Calculated properties

Compound  Case  Theory  Remark  Result
RhH(CO)₂* → RhH(CO)* + CO* on Rh(111)  -  r2SCAN+rVV10//rev-vdW-DF2  the same calculation in rev-vdW-DF2 missed its lab check; the slab's lower magnetic state isn't used  activation energy (E_a) relative to the adsorbed reactant state 0.31 eV
SiCl₃(ads) → SiCl₂(ads) + Cl(ads) on Si-terminated Mo₃Si(110)  -  RPBE//rev-vdW-DF2  -  activation energy (E_a) relative to the adsorbed reactant state 0.45 eV
CO₂* → CO* + O* on Ru(10-11)  -  r2SCAN+rVV10//rev-vdW-DF2  the same calculation in rev-vdW-DF2 missed its lab check  activation energy (E_a) relative to the adsorbed reactant state 0.35 eV; E_TS relative to the gas-phase reactant -0.79 eV
CH₃C(CH₃)NCCH₃_ads → CH₃C(CH₂)NCCH₃_ads + H_ads on aluminum-terminated theta-phase CuAl₂(001)  -  RPBE//rev-vdW-DF2  -  activation energy (E_a) relative to the adsorbed reactant state 1.14 eV
CH₃N(C)CH₂CH₂NCH₂* → CH₃N(C)CH₂CH₂NCH* + H* on Al/Ni-terminated NiAl(110)  -  r2SCAN+rVV10//rev-vdW-DF2  the same calculation in rev-vdW-DF2 missed its lab check  activation energy (E_a) relative to the adsorbed reactant state 0.47 eV
elementary step NH₃(ad) → NH₂(ad) + H(ad) on acac-modified Ir(111) (ligand density 3.1 nm⁻²)  1.61 nm² cell, acac: acetylacetonate  rev-vdW-DF2  this method missed its lab check on clean surfaces' barriers; the layer rearranges into a higher form than its reference, and a lower one may exist; the layer has a lower arrangement that the search missed; the layer rearranges into a lower form than its reference; the search may have missed a lower arrangement of the layer  activation energy (E_a) relative to the adsorbed reactant state 1.22 eV
the reaction HCl* → Cl* + H* on Si-terminated tetragonal MoSi2(112) precovered with 4.8 Cl per nm²  1.24 nm² cell  optB88-vdW//rev-vdW-DF2  the same calculation in rev-vdW-DF2 missed its lab check on clean surfaces' barriers; the surface itself rearranges; the layer rearranges into a higher form than its reference, and a lower one may exist  activation energy (E_a) relative to the adsorbed reactant state 0.56 eV; reverse activation energy relative to the separately adsorbed products 1.48 eV; E_TS relative to the gas-phase reactant 0.28 eV; change in transition-state energy from the clean surface, with both energies relative to the gas 0.34 eV
Sc(CH₃CH(CH₂)CH₃)Br₂* → ScBr₂* + CH₃CH(CH₂)CH₃* on the Al/Sc-terminated Al₃Sc(111) surface  -  optB88-vdW//rev-vdW-DF2  the same calculation in rev-vdW-DF2 missed its lab check  activation energy (E_a) relative to the adsorbed reactant state 0.42 eV
bond scission in NH₂* yielding NH* + H* on Si-terminated TiSi(210) (axes chosen so that b < c < a)  -  optB88-vdW//rev-vdW-DF2  the same calculation in rev-vdW-DF2 missed its lab check  activation energy (E_a) relative to the adsorbed reactant state 0.89 eV
CH₃C(CH)OH* → CH₃C(CH)O* + H* on Ni/Si-terminated NiSi(111)  -  rev-vdW-DF2  this method missed its lab check  activation energy (E_a) relative to the adsorbed reactant state 0.60 eV
decomposition CH₃N* → CH₃* + N* over Si-terminated PtSi(011), indexed with b < a < c  -  optB88-vdW//rev-vdW-DF2  the same calculation in rev-vdW-DF2 missed its lab check; the surface itself rearranges  activation energy (E_a) relative to the adsorbed reactant state 2.39 eV
CH₂CH₂OH* → CH₂CHOH* + H* on Ni(111)  -  RPBE//rev-vdW-DF2  -  activation energy (E_a) relative to the adsorbed reactant state 0.65 eV
reaction SiCH3* → CH3* + Si* on Si-terminated C49-TiSi2(021) (axes a < c < b)  -  rev-vdW-DF2  this method missed its lab check  activation energy (E_a) relative to the adsorbed reactant state 1.55 eV
reaction Mo(NH2)(Cp)* → Mo(NH2)* + (Cp)* on Mo/N-terminated β-Mo2N(001)  -  rev-vdW-DF2  this method missed its lab check; DFT didn't follow the whole path  activation energy (E_a) relative to the adsorbed reactant state 1.44 eV
the reaction CN* → C* + N* on W(110)  -  rev-vdW-DF2  this method missed its lab check  activation energy (E_a) relative to the adsorbed reactant state 1.50 eV
C₂H₅* dissociation to C₂H₄* + H* on the (110) face of the γ phase of TiAl, Al-terminated  -  rev-vdW-DF2  this method missed its lab check  activation energy (E_a) relative to the adsorbed reactant state 0.95 eV